Computed values

When HfSn2SiO8 [C2/m] is calculated with GW (G0W0 from PBE), the theoretical band gap Eg is 3.72 eV.
We ran GGA-PBEsol on Fe4Co3Ni intermetallic [Cmmm, no. 65] (uniaxial strain ε = -0.75% along [010]) and found that its net spin moment is 2.14 μB/atom.
We ran GGA-PBEsol on magnesium cadmium fluoride (MgCdF4) [Cmmm, no. 65] (ε_biax = +1% in the (001) plane) and found that its d_max from Cd to its first coordination shell is 2.253 Å and its lattice strain Δd/d0 of the (001) planes is -0.887 %.
We ran GGA-PBEsol on TaTiSiGe [Pmm2, no. 25] (uniaxial strain ε = +1% along [010]) and found that its cell volume per atom is 15.5 Å³/atom.